DFT results

| Crystal | Symmetry | System | Theory | Result |
|---|---|---|---|---|
| CuCr2O4 | I41/amd | element: Cu | r²SCAN+U, harmonic | one-dimensional root-mean-square displacement of copper at 298 K from r2SCAN+U 0.111 Å |
| Ti₃Ta | Imm2 | - | r2SCAN | rigidity modulus 39 GPa; Young's modulus 107 GPa |
| Ti₃GeO₈ | P2/m | - | r²SCANh | theoretical direct band gap 2.92 eV; theoretical SOC-corrected band gap 2.92 eV; density ρ 4.74 g/cm3; energy above the convex hull of competing phases 17 meV atom⁻¹ |
| SrCd₃O₄ | Cmmm | - | r2SCAN | mean atomic volume 13.9 Å^3/atom |